First-principles data

Compound; Case; Theory; Remark; Isotropic HFCC for ¹³C [MHz]; Axial component b of the carbon-13 hyperfine tensor (A∥ = a + 2b) [MHz]
4H-SiC; Ti_Si–N_i complex, 4H polytype, charge +2, spin 1/2, on the quasi-cubic site of Si, about Cs symmetry, nucleus: C with 4 Si at 1.83 to 1.89 Å, 2.69 Å from the atom with the most spin, mean of 2 alike; r²SCAN on HSE06 geometries; in a test radical the isotropic part was over 25% off the all-electron value; 11.7; 2.46